| crystal | symmetry | case | method | calculated band gap [eV] |
|---|---|---|---|---|
| HfSSe$_{7}$Sn$_{3}$ | P3m1 | +2.4% biaxial strain in the (0001) plane | TASK | 1.19 |